At the DFT (PBE) level, a (110)-oriented surface of chalcopyrite GaAlP₂ (5.8 Å film) shows an electron affinity of 5.10 eV. According to DFT (PBE), GaSn (No. 119) has an energy of formation of 0.07 eV/atom. According to DFT (PBEsol), B substituting for Si (site 1 of 3) in Si3C (Imm2) (3.33% B) has a density of states within about 0.4 eV of the Fermi level of 0.137 states/eV per atom. According to optB88-vdW, NbS (No. 187) has a density of states within about 0.2 eV of the Fermi level of 0.648 states/eV per atom and a mean Fermi velocity of 5.430 10⁵ m/s. According to DFT (PBE), the (001) surface of scheelite-type CaMoO4 (I41/a) (8.7 Å film) has an electron affinity of 4.18 eV. According to RPBE, Ta₃Fe (No. 225) has a volume of 16.5 Å³/atom. At the PBE+D3(BJ) level, a sheet of In2SeS (P3m1) (1 layer) shows an energy of formation of -0.48 eV/atom. According to DFT (PBEsol), a neutral Ag-on-S antisite defect in Ag₂S (No. 63) (under -1% of biaxial strain in the (001) plane, 24-atom cell, S-rich) has a defect formation energy of 1.31 eV. According to DFT (PBEsol), a (112̄0)-oriented surface of PdTeSe (No. 156) (7.8 Å film) has a mean distance to the nearest neighbour of 2.553 Å, a distance between the film's outermost nuclei of 6.214 Å and a shortest distance between two atoms of 2.501 Å. According to HSE06@PBE, As at the O position (site 3 of 3) in Ge₃SiO₈ (No. 65) (1 in 16) has a computed widest gap near the Fermi level of 1.306 eV, a computed gap between filled and empty levels of 1.306 eV, a net spin moment of the cell of 1 μB and a largest spin moment on one atom of 0.260 μB. At the r2SCAN meta-GGA level, SnSi₂ (No. 12) shows a volume of 24.5 Å³/atom. According to r2SCAN meta-GGA, In at the Si position (site 2 of 2) in VSiC₂ (No. 156) (1 in 8) (remark: doubtful: the average over energy may be far from the value at the Fermi level itself, and can even change the other way) has a density of states within about 0.4 eV of the Fermi level of 0.368 states/eV per atom. According to PBE+D3, InGaBiI (No. 186) has a computed band gap of 0.00 eV. According to DFT-LDA, an isolated sheet of MgCdCl₄ (No. 12) (3 layers) has an ionization energy of 8.23 eV. According to PET-MAD-S 1.6 (machine-learned potential), Cu₆AlSn (No. 25) has an energy of formation of -0.08 eV/atom. According to RPBE, wurtzite SiGe (No. 186) has a computed smallest direct gap of 0.544 eV. According to r2SCAN meta-GGA, AgMg₂GaSe₂S₂ (No. 31) has a volume of 23.8 Å³/atom. According to DFT (PBE), a thin (010)-oriented layer of PdAuSn₈ (about 12 Å thick (on the ordered crystal's own axes), with Bi for the outermost Sn) has a mean distance to the nearest neighbour of 2.876 Å, a height between the outermost atoms of 9.238 Å and a distance from a replaced site to the nearest atom of the rest of the film of 2.954 Å. According to DFT (PBE), O at the C position (site 3 of 3) in monoclinic Nb₆C₅ (6.67% O) has a density of states within about 0.4 eV of the Fermi level of 0.381 states/eV per atom. According to DFT (PBE), a neutral N vacancy (site 4 of 4) in Al2TaNbN4O2 (P1) (30-atom cell) has a mean outward shift of the defect site's first shell of neighbours of -0.096 Å and a largest shift of a host atom of 0.156 Å. According to vdW-DF2, a (112̄0)-oriented surface of CdZnSe₂ (No. 156) (6.2 Å film) has a surface energy of 0.34 J/m2. At the DFT (PBEsol) level, a (001)-oriented surface of rutile WO₂ (No. 136) (4.0 Å film) shows a mean distance to the nearest neighbour of 1.947 Å, a distance between the film's outermost nuclei of 2.535 Å and a shortest distance between two atoms of 1.942 Å. According to r2SCAN meta-GGA, O at the C position in Hf₂InC MAX phase (No. 194) (1 in 8) has a lattice constant a of 3.307 Å, a lattice constant c of 14.68 Å, a mean distance from the doped site to its 6 nearest neighbours of 2.289 Å and a change in volume per atom of -0.827 %. According to DFT (PBEsol), Ga at the Zn position (next to 6 Ge, 4 Ti and 2 Zn) in Zn₃Ti₂Ge₃ (No. 12) (1 in 9) has a substitution energy of -0.33 eV. According to HSE06@PBE, an isolated sheet of Sb₂S₃ (No. 164) (1 layer) has an ionization energy of 6.07 eV. According to optB86b-vdW, PbGe₁₁ (No. 156) (remark: doubtful) has a density of states within about 0.4 eV of the Fermi level of 0.121 states/eV per atom. At the DFT (PBE) level, neutral N in an interstitial position in C15 Laves phase TaV₂ (24-atom cell) (remark: doubtful) shows a density of states within about 0.4 eV of the Fermi level of 0.766 states/eV per atom. According to RPBE, ScNb₃Re₂ (No. 44) has a density of states within about 0.4 eV of the Fermi level of 0.573 states/eV per atom. At the DFT (PBE) level, Se substituting for Sb (next to 3 Al and 1 Ga) in Ga3AlAsSb3 (P3m1) (8.33% Se) shows a density of states within about 0.4 eV of the Fermi level of 0.117 states/eV per atom. At the DFT (PBEsol) level, a (112̄0)-oriented surface of CdHgZn₃S₅ (No. 160) (7.8 Å film) shows an electron affinity of 4.18 eV. At the DFT (PBEsol) level, the (010) surface of Ge2Sb2Te5 (Cm) (12.0 Å film) shows an electron affinity of 4.16 eV. At the TPSS level, Zn₅Ga (No. 187) shows a density of states within about 0.4 eV of the Fermi level of 0.266 states/eV per atom.